Computed values

* 1T-NbS$_{2}$, point defect $\mathrm{Se_{S}}$, site fraction 1/18: LDA DOS near E$_{F}$ (about ±0.4 eV) 0.533 states/eV per atom
* SnPd$_{4}$Ca$_{2}$Si$_{3}$ in P$\bar{4}$m2: HISS DOS near E$_{F}$ (about ±0.4 eV) 0.358 states/eV per atom
* AlRuTi$_{6}$C$_{4}$ in P$\bar{6}$m2: r2SCAN+rVV10 DOS near E$_{F}$ (about ±0.4 eV) 0.368 states/eV per atom
* AuCu5Sn4 in P1: HSEsol DOS near E$_{F}$ (about ±0.4 eV) 0.259 states/eV per atom
* ZrVB4 in P6/mmm: optB86b-vdW DOS near E$_{F}$ (about ±0.4 eV) 0.348 states/eV per atom
* ordered Hf$_{2}$Ge$_{0.5}$Si$_{0.5}$ in P4/mcc, point defect $\mathrm{Zr_{Hf}}$, site fraction 1/16: r2SCAN+SOC DOS near E$_{F}$ (about ±0.4 eV) 0.408 states/eV per atom
* GaNiNb$_{4}$ in P4/mcc, neutral point defect $\mathrm{V_{Ga}}$, 24-atom supercell: PBEsol DOS near E$_{F}$ (about ±0.4 eV) 1.037 states/eV per atom
* Mo5Ag2 in I4/mmm, neutral Mo-on-Ag antisite, 35-atom cell: PBEsol DOS near E$_{F}$ (about ±0.4 eV) 0.742 states/eV per atom
* Hf$_{5}$Sc$_{3}$N$_{8}$ in R$\bar{3}$m: LDA DOS near E$_{F}$ (about ±0.4 eV) 0.258 states/eV per atom
* Au$_{4}$Mg$_{6}$Sr in P$\bar{6}$m2, neutral point defect $\mathrm{Mg_{Au}}$ (9-fold site), 33-atom supercell: r²SCAN DOS near E$_{F}$ (about ±0.4 eV) 0.427 states/eV per atom
* Al$_{6}$Ni$_{5}$Pt in P4/mmm, neutral point defect $\mathrm{V_{Al}}$ (site 2 of 3), 48-atom supercell: HSE06 DOS near E$_{F}$ (about ±0.4 eV) 0.280 states/eV per atom
* AgTi$_{2}$ in I4/mmm, point defect $\mathrm{Cd_{Ti}}$, doped with 10% cadmium: LDA DOS near E$_{F}$ (about ±0.4 eV) 0.841 states/eV per atom